Calculations on a substitutional gallium impurity at the tantalum site (GaTa) in intermetallic TaPd in P4/nmm (1/16 substitution) with DFT-r2SCAN yield a N(E) within ~0.4 eV of E_F of 0.469 states/eV per atom. With DFT-PBEsol, we obtain for the (010) face of La6SbBi5 in C2/m (6.9-Å-thick slab) an electron work function of 3.52 eV.